{"formula": "melt-quenched amorphous 69.5SiO₂·19.8Al₂O₃·10.8TiO₂", "xc": "r²SCAN+rVV10", "remark": "a learned potential made the glass; this method failed its lab check; its conductivities tend to be low", "thermal conductivity (Allen-Feldman, 600 K) [W/m·K]": 1.12}
{"formula": "melt-quenched amorphous 65.2ZnO·12.4Ga₂O₃·22.5WO₃", "xc": "r²SCAN+rVV10", "remark": "a learned potential made the glass; this method failed its lab check; its conductivities tend to be low", "thermal conductivity (Allen-Feldman, 100 K) [W/m·K]": 0.372, "thermal conductivity (Allen-Feldman, 150 K) [W/m·K]": 0.470, "thermal conductivity (Allen-Feldman, 200 K) [W/m·K]": 0.534, "thermal conductivity (Allen-Feldman, 250 K) [W/m·K]": 0.577, "thermal conductivity (Allen-Feldman, 400 K) [W/m·K]": 0.646, "thermal conductivity (Allen-Feldman, 500 K) [W/m·K]": 0.667}
{"formula": "amorphous Zr63Zn37 oxide", "xc": "r²SCAN+rVV10", "remark": "a learned potential made the glass; this method failed its lab check; its conductivities tend to be low", "thermal conductivity (Allen-Feldman, 600 K) [W/m·K]": 1.15}
{"formula": "amorphous Hf56Sc44 oxide", "xc": "r²SCAN+rVV10", "remark": "a learned potential made the glass; this method failed its lab check; its conductivities tend to be low", "thermal conductivity (Allen-Feldman, 600 K) [W/m·K]": 1.07}
{"formula": "melt-quenched amorphous 53.8ZrO₂·38.7TiO₂·7.5Bi₂O₃", "xc": "r²SCAN+rVV10", "remark": "a learned potential made the glass; this method failed its lab check; its conductivities tend to be low", "thermal conductivity (Allen-Feldman, 600 K) [W/m·K]": 1.12}
{"formula": "melt-quenched amorphous In₁₇Ge₄₀Te₄₃", "xc": "r²SCAN+rVV10", "remark": "a learned potential made the glass; this method failed its lab check; its conductivities tend to be low", "thermal conductivity (Allen-Feldman, 600 K) [W/m·K]": 0.180}
{"formula": "amorphous Si76Na24 oxide", "xc": "r²SCAN+rVV10", "remark": "a learned potential made the glass; the cells have voids; this method failed its lab check; its conductivities tend to be low", "thermal conductivity (Allen-Feldman, 600 K) [W/m·K]": 1.05}
{"formula": "amorphous Si63Y37 oxide", "xc": "r²SCAN+rVV10", "remark": "a learned potential made the glass; this method failed its lab check; its conductivities tend to be low", "thermal conductivity (Allen-Feldman, 600 K) [W/m·K]": 0.861}
{"formula": "melt-quenched amorphous As₄₅S₅₅", "xc": "r²SCAN+rVV10", "remark": "a learned potential made the glass; this method failed its lab check; its conductivities tend to be low", "thermal conductivity (Allen-Feldman, 600 K) [W/m·K]": 0.188}
{"formula": "melt-quenched amorphous 53.2Ta₂O₅·22.9Bi₂O₃·16.5ZnO·7.3Al₂O₃", "xc": "r²SCAN+rVV10", "remark": "a learned potential made the glass; this method failed its lab check; its conductivities tend to be low", "thermal conductivity (Allen-Feldman, 600 K) [W/m·K]": 0.777}
{"formula": "melt-quenched amorphous 56GeO₂·44TiO₂", "xc": "r²SCAN+rVV10", "remark": "a learned potential made the glass; this method failed its lab check; its conductivities tend to be low", "thermal conductivity (Allen-Feldman, 600 K) [W/m·K]": 0.917}
{"formula": "amorphous Si37As33Se30", "xc": "r²SCAN+rVV10", "remark": "a learned potential made the glass; this method failed its lab check; its conductivities tend to be low", "thermal conductivity (Allen-Feldman, 100 K) [W/m·K]": 0.162, "thermal conductivity (Allen-Feldman, 150 K) [W/m·K]": 0.179, "thermal conductivity (Allen-Feldman, 200 K) [W/m·K]": 0.187, "thermal conductivity (Allen-Feldman, 250 K) [W/m·K]": 0.192, "thermal conductivity (Allen-Feldman, 400 K) [W/m·K]": 0.199, "thermal conductivity (Allen-Feldman, 500 K) [W/m·K]": 0.200}
{"formula": "amorphous Ta61Bi29Al10 oxide", "xc": "r²SCAN+rVV10", "remark": "a learned potential made the glass; this method failed its lab check; its conductivities tend to be low", "thermal conductivity (Allen-Feldman, 600 K) [W/m·K]": 0.729}
{"formula": "amorphous Ge8S65Te27", "xc": "r²SCAN+rVV10", "remark": "a learned potential made the glass; this method failed its lab check; its conductivities tend to be low", "thermal conductivity (Allen-Feldman, 600 K) [W/m·K]": 0.141}
{"formula": "melt-quenched amorphous 68.4SnO₂·26.3SiO₂·5.3In₂O₃", "xc": "r²SCAN+rVV10", "remark": "a learned potential made the glass; this method failed its lab check; its conductivities tend to be low", "thermal conductivity (Allen-Feldman, 100 K) [W/m·K]": 0.387, "thermal conductivity (Allen-Feldman, 150 K) [W/m·K]": 0.511, "thermal conductivity (Allen-Feldman, 200 K) [W/m·K]": 0.594, "thermal conductivity (Allen-Feldman, 250 K) [W/m·K]": 0.651, "thermal conductivity (Allen-Feldman, 400 K) [W/m·K]": 0.743, "thermal conductivity (Allen-Feldman, 500 K) [W/m·K]": 0.772}
{"formula": "amorphous Si75P11Mg8K6 oxide", "xc": "r²SCAN+rVV10", "remark": "a learned potential made the glass; this method failed its lab check; its conductivities tend to be low", "thermal conductivity (Allen-Feldman, 600 K) [W/m·K]": 0.995}
{"formula": "melt-quenched amorphous 52.7In₂O₃·29SnO₂·10.7WO₃·7.6MgO", "xc": "r²SCAN+rVV10", "remark": "a learned potential made the glass; this method failed its lab check; its conductivities tend to be low", "thermal conductivity (Allen-Feldman, 100 K) [W/m·K]": 0.413, "thermal conductivity (Allen-Feldman, 150 K) [W/m·K]": 0.539, "thermal conductivity (Allen-Feldman, 200 K) [W/m·K]": 0.628, "thermal conductivity (Allen-Feldman, 250 K) [W/m·K]": 0.690, "thermal conductivity (Allen-Feldman, 400 K) [W/m·K]": 0.785, "thermal conductivity (Allen-Feldman, 500 K) [W/m·K]": 0.814}
{"formula": "melt-quenched amorphous (In₂O₃)₀.₂₀₅(SnO₂)₀.₄₁(ZnO)₀.₃₈₆", "xc": "r²SCAN+rVV10", "remark": "a learned potential made the glass; this method failed its lab check; its conductivities tend to be low", "thermal conductivity (Allen-Feldman, 100 K) [W/m·K]": 0.444, "thermal conductivity (Allen-Feldman, 150 K) [W/m·K]": 0.583, "thermal conductivity (Allen-Feldman, 200 K) [W/m·K]": 0.679, "thermal conductivity (Allen-Feldman, 250 K) [W/m·K]": 0.745, "thermal conductivity (Allen-Feldman, 400 K) [W/m·K]": 0.847, "thermal conductivity (Allen-Feldman, 500 K) [W/m·K]": 0.877}
{"formula": "melt-quenched amorphous Si₄₉Se₅₁", "xc": "r²SCAN+rVV10", "remark": "a learned potential made the glass; this method failed its lab check; its conductivities tend to be low", "thermal conductivity (Allen-Feldman, 600 K) [W/m·K]": 0.208}
{"formula": "melt-quenched amorphous 30Al₂O₃·23.8Ta₂O₅·46.2TiO₂", "xc": "r²SCAN+rVV10", "remark": "a learned potential made the glass; this method failed its lab check; its conductivities tend to be low", "thermal conductivity (Allen-Feldman, 100 K) [W/m·K]": 0.402, "thermal conductivity (Allen-Feldman, 150 K) [W/m·K]": 0.599, "thermal conductivity (Allen-Feldman, 200 K) [W/m·K]": 0.749, "thermal conductivity (Allen-Feldman, 250 K) [W/m·K]": 0.860, "thermal conductivity (Allen-Feldman, 400 K) [W/m·K]": 1.05, "thermal conductivity (Allen-Feldman, 500 K) [W/m·K]": 1.11}
{"formula": "amorphous Si91Ca9 oxynitride with 12% N", "xc": "r²SCAN+rVV10", "remark": "a learned potential made the glass; the cells have voids; this method failed its lab check; its conductivities tend to be low", "thermal conductivity (Allen-Feldman, 100 K) [W/m·K]": 0.436, "thermal conductivity (Allen-Feldman, 150 K) [W/m·K]": 0.620, "thermal conductivity (Allen-Feldman, 200 K) [W/m·K]": 0.749, "thermal conductivity (Allen-Feldman, 250 K) [W/m·K]": 0.843, "thermal conductivity (Allen-Feldman, 400 K) [W/m·K]": 1.01, "thermal conductivity (Allen-Feldman, 500 K) [W/m·K]": 1.07}
{"formula": "an amorphous solid of 9.2% Na2O, 10.9% K2O, 12.3% BaO, 8.1% Al2O3, 2.4% SiO2, 57.2% P2O5 by moles", "xc": "r²SCAN+rVV10", "remark": "a learned potential made the glass; this method failed its lab check; its conductivities tend to be low", "thermal conductivity (Allen-Feldman, 600 K) [W/m·K]": 0.541}
{"formula": "melt-quenched amorphous (In₂O₃)₀.₄₂₉(SnO₂)₀.₄₂₉(ZnO)₀.₁₄₃", "xc": "r²SCAN+rVV10", "remark": "a learned potential made the glass; this method failed its lab check; its conductivities tend to be low", "thermal conductivity (Allen-Feldman, 600 K) [W/m·K]": 0.913}
{"formula": "melt-quenched amorphous (ZnO)₀.₅₅(SnO₂)₀.₄₅", "xc": "r²SCAN+rVV10", "remark": "a learned potential made the glass; this method failed its lab check; its conductivities tend to be low", "thermal conductivity (Allen-Feldman, 600 K) [W/m·K]": 0.921}